Computed values

Ra3Fe2AmO9 in No. 164 was studied in r²SCAN+U, where its electron band mass equals 19.00 mₑ.
Within r²SCAN+rVV10, K2PtTe2 in No. 71 is found to have an electron band mass of 0.42 mₑ.
C6H6N4 in No. 14 was studied in r²SCAN+rVV10, where its electron band mass equals 2.60 mₑ.
WTeO6 in No. 14 was studied in r2SCAN, where its electron band mass equals 0.58 mₑ.
CuInGeSe4 in No. 82 was studied in r²SCAN+rVV10, where its electron band mass equals 0.17 mₑ.
Within r²SCAN+rVV10, KPbInCl6 in P-31c is found to have an electron band mass of 3.10 mₑ.
Tl2ZrBr6 in No. 148 was studied in r²SCAN+rVV10, where its electron band mass equals 1.90 mₑ.
CsSbF4 in Pbam was studied in r2SCAN, where its electron band mass equals 2.40 mₑ.
Rb2DyYS4 in No. 10 was studied in r²SCAN+rVV10, where its electron band mass equals 0.56 mₑ.
Within r²SCAN+rVV10, K3Y3TiS8 in R-3m is found to have an electron band mass of 2.00 mₑ.
PdBr3 in No. 15 was studied in r²SCAN+rVV10, where its electron band mass equals 0.64 mₑ.
Within r²SCAN+rVV10, C7H5N4Tl in No. 15 is found to have an electron band mass of 4.50 mₑ.
Within r²SCAN+rVV10, Cs2IrCl4F2 in No. 12 is found to have an electron band mass of 20.00 mₑ.
Ag2PtBr6 in No. 148 was studied in r²SCAN+rVV10, where its electron band mass equals 1.60 mₑ.
ordered In1.5Ga0.5F3 in No. 225 was studied in r2SCAN, where its electron band mass equals 0.55 mₑ.
Rb2FeSnBr6 in Immm was studied in r²SCAN+U+rVV10, where its electron band mass equals 1.20 mₑ.
CuAlCr4Se8 in F-43m was studied in r2SCAN, where its electron band mass equals 0.32 mₑ.
C20H11ClN2O2 in No. 2 was studied in r²SCAN+rVV10, where its electron band mass equals 3.50 mₑ.
TiF4 in P-1 was studied in r²SCAN+rVV10, where its electron band mass equals 27.00 mₑ.
CdTi(SO4)3 in No. 161 was studied in r2SCAN, where its electron band mass equals 6.60 mₑ.
Within r2SCAN, InGeSbO6 in No. 102 is found to have an electron band mass of 0.23 mₑ.
Within r2SCAN, SrLa2ZnO5 in No. 140 is found to have an electron band mass of 0.95 mₑ.
Within r²SCAN+U, BiMgCoO5 in P21/c is found to have an electron band mass of 0.76 mₑ.
Within r2SCAN, CsK3As2O5 in No. 8 is found to have an electron band mass of 1.40 mₑ.